Calculated properties

1. gaseous ZnEt(OMe), name: ethyl(methoxo)zinc: binary-encounter-Bethe (BEB) theory on Hartree-Fock orbitals with an ωB97M-V threshold (remark: not checked against measurements) total EI cross section (10 eV) 0.0869 Å², total EI cross section (12 eV) 0.509 Å², total EI cross section (15 eV) 1.56 Å², total EI cross section (20 eV) 4.15 Å², total EI cross section (30 eV) 8.10 Å², total EI cross section (50 eV) 11.7 Å²
2. α-Al2O3 (R-3c), C on Al's site, in its lowest form at each charge: HSE (remark: not checked against measurements) lowest of the three principal elastic dipole components, charge -1, Fermi level pinned to the VBM (positive = lattice dilation) 1.6 eV, median eigenvalue of Pij for q = -1 and EF = Ev (positive = lattice expansion) 3.5 eV, most positive principal value of the elastic dipole tensor for charge state -1, Fermi level pinned at the VBM (positive for an expansive defect) 3.5 eV
3. the reaction Al(CH3)3F* → Al(CH3)3* + F* on Mo(321): r²SCAN+rVV10//rev-vdW-DF2 (remark: the same calculation in rev-vdW-DF2 missed its lab check; a bond is so stretched that an adsorbate may be little more than its pieces; only an estimate, as no saddle converged) activation energy (Ea) relative to the adsorbed reactant state 0.36 eV
4. S at the Σ13 (320)[001] symmetric tilt grain boundary in fcc Cu, one solute atom per 0.69 nm²: RPBE (remark: the same calculation in r2SCAN missed its lab check) min E_seg vs. substitutional solute in bulk Cu (E_seg < 0: segregation favored) -0.74 eV
5. 3-layer stack of GaSe in AbbA BccB CbbC stacking, stacking listed bottom to top, anions in uppercase: r²SCAN+rVV10 (remark: not checked against measurements) areal binding energy per interlayer interface 14.97 meV Å⁻², electrostatic potential difference (vacuum above minus vacuum below) -18.6 mV, P_2D (out of plane, positive upward) -0.165 pC/m
6. electron-induced loss of a singly charged fluorine cation from gas-phase WOF4 leaving neutral WOF3 and 2 free electrons: B2GP-PLYP-D3(BJ)//ωB97X-D3(BJ) (remark: not checked against measurements) 0 K thermochemical limit for the reaction 22.96 eV
7. wurtzite-type GaN with zinc substituted on 25% and niobium on 12.5% of the cation sites, fully relaxed, single Ga30Zn12Nb6N48 SQS: r²SCAN+rVV10 average Born effective charge of N perpendicular to the c axis -2.72 e, mean c-axis Born effective charge of N -2.91 e
8. GaInO4Zn (P2/m), V_O–N_O complex, Ga and Zn ordered in rows, charge 0, spin 1/2, on the O site with 2 Ga and 2 Zn at a mean 1.99 Å and the O site with 2 Ga and 2 Zn at a mean 2.03 Å, about C1 symmetry, nucleus: In with 6 O at 2.15 to 2.23 Å, 3.64 Å from the atom with the most spin: PBEsol on HSE06 geometries (remark: this charge is never the stable one; the isotropic part lacks core polarization) Fermi contact hyperfine parameter a of ¹¹⁵In 125 MHz, ¹¹⁵In anisotropic HF coupling A_aniso (A∥ = A_iso + 2A_aniso) 1.87 MHz